Computed values

a-InGaZnO4 model prepared by cooling at 3 K/ps, O atom (bonded to 1 Ga and 3 Zn; 3.20 Å from the defect) at an O vacancy holding two H (charge +2; as one H on metal and a hydroxyl; the missing O was bonded to 2 In, 1 Ga and 1 Zn; nearest metals Ga at 1.9 Å, Zn at 2.1 Å, In at 2.3 Å, In at 2.5 Å and Zn at 3.3 Å)
functional: HSE06 on r2SCAN geometries
remark: such values missed their lab check; a learned potential made the glass
nuclear quadrupole coupling constant C_Q of ¹⁷O: 2.91 MHz